| formula | space group | case | theory | result |
|---|---|---|---|---|
| monoclinic As2Se3 | P21/c | interstitial Mn | HSE | nearest-neighbour Mn–Se distance, charge state +2 2.65 Å; nearest-neighbour Mn–Se distance, charge state 0 2.40 Å; nearest-neighbour Mn–Se distance, charge state -1 2.45 Å; nearest-neighbour Mn–Se distance, charge state -2 2.46 Å; nearest-neighbour Mn–Se distance, charge state -3 2.48 Å |
| tetragonal ordered Mg$_{0.5}$Zn$_{0.5}$Se | P$\bar{4}$m2, tetragonal | Mn$_{i}$, ordered alloy | HSE | nearest-neighbour Mn–Se distance, charge state +1 2.43 Å |